First-principles data

Q: What does DFT-PBEsol give for the (010) surface of In2AlP2As in Cm (6.2 Å film)?
A: The ionization energy is 5.3 eV.

Task: estimate the DFT-r2SCAN result for a SnCu<sub>2</sub>Ag(001) slab in Cmcm (film 8.8 angstroms in thickness).
Answer: surface energy 0.8 J/m²

Q: What does PBE+D3(BJ) give for ReMoS<sub>4</sub> in Pmma?
A: The lattice constant a is 12.06 Å, the lattice constant b is 3.110 Å, the lattice constant c is 5.445 Å, the density is 6.674 g/cm³, the mean distance to the nearest neighbour is 2.388 Å and the mean spacing of the layers is 6.030 Å.

Task: estimate the DFT-PBE result for the (100) surface of RhO2 in P42/mnm (4.5 Å film).
Answer: density of states within about 0.2 eV of the Fermi level 1.064 states/eV per atom

Q: What does DFT-PBEsol give for a neutral vacancy on the sulfur sublattice (V<sub>S</sub>) (site 1 of 8) in Zn<sub>6</sub>HgCdS<sub>8</sub> in P3m1 (48 atoms/cell)?
A: The calculated widest gap near the Fermi level is 0.825 eV and the calculated gap between filled and empty levels is 0.825 eV.

Q: What does r2SCAN+D4 give for a neutral vacancy on the aluminum sublattice (V<sub>Al</sub>) in zinc-blende aluminum nitride (54 atoms/cell)?
A: The net spin moment of the cell is 3 μB and the largest spin moment on one atom is 0.479 μB.

Task: estimate the DFT-PBE result for the neutral oxygen self-interstitial (O<sub>i</sub>) in titanium orthosilicate in Cmmm (24 atoms/cell).
Answer: largest shift of a host atom 0.697 Å

Q: What does DFT-PBE give for CsCl-type IrAl (remark: doubtful)?
A: The density of states within about 0.4 eV of the Fermi level is 0.268 states/eV per atom.

Task: estimate the DFT-PBEsol result for the (100) surface of beta-tin-type InSb in I-4m2 (8.7 Å film).
Answer: mean distance to the nearest neighbour 2.981 Å, distance between the film's outermost nuclei 6.081 Å and shortest distance between two atoms 2.939 Å

Q: What does DFT-r2SCAN give for Sn<sub>4</sub>Pt in Ccce?
A: The density of states within about 0.2 eV of the Fermi level is 0.302 states/eV per atom.

Q: What does PBE0@PBE give for AlGaPSb in Pmm2?
A: The calculated widest gap near the Fermi level is 1.437 eV and the calculated gap between filled and empty levels is 1.437 eV.

Q: What does DFT-HSE06 give for the neutral oxygen self-interstitial (O<sub>i</sub>) in molybdenum trioxide in Pnna (32 atoms/cell)?
A: The calculated widest gap near the Fermi level is 2.672 eV and the calculated gap between filled and empty levels is 2.672 eV.
Experiment gives undoped MoO3 (Pnma) an optical gap of 3.1 eV (commercial sample, approximate, optical absorption edge).